Computed values

[PET-OMat-S (machine-learned potential)] Ca2Ni4AgSn3 (P-4m2): cell volume per atom = 19.8 Å^3/atom
[r²SCAN] Hf₃Ta₃In₂ (I4mm, No. 107): bulk elastic modulus = 133 GPa
[r²SCAN] Sc2ZnSb4 (P-4m2): E_f = -0.56 eV atom⁻¹
[r²SCAN] ordered Ta₀.₅Nb₀.₅W₃ (Cmmm, No. 65): cell volume per atom = 16.3 Å^3/atom
[r²SCAN] Ti₂CoCuAl₄ (R3̄m, No. 166), (112̄0) biaxial strain, ε = +0.5%: cell volume per atom = 14.1 Å^3/atom
[rev-vdW-DF2] La₂GeI₂ (R3̄m, No. 166), under 4 GPa: relative volume change = -10.47 %
[mTASK] Zr₅CdPb₃ (P6₃/mcm, No. 193), ε_biax = +1% in the (0001) plane, all other strains zero: near-Fermi-level density of states (DOS, window half-width ≈ 0.4 eV) = 0.664 states/eV per atom
[r²SCAN] Mn₃Nb₂Ru₃ (Cmmm, No. 65), lattice fixed to that of Nb₂V₃Ru₃: magnetic moment = 1.35 μB/atom
[r²SCAN50] K₄NiPdS₄ (C2/m, No. 12): calculated band-gap energy = 4.81 eV
[r²SCAN] RbSrSb (P6₃/mmc, No. 194): bulk elastic modulus = 26 GPa
[HSE] PuRh2 (Fd-3m): near-Fermi-level density of states (DOS, window half-width ≈ 0.2 eV) = 1.092 states/eV per atom, degree of spin polarisation around EF = 70.26 %, maximum site-projected spin moment = 4.958 Bohr magnetons
[r²SCAN] HfTi₂C₂ (P3m1, No. 156): near-Fermi-level density of states (DOS, window half-width ≈ 0.2 eV) = 0.339 states/eV per atom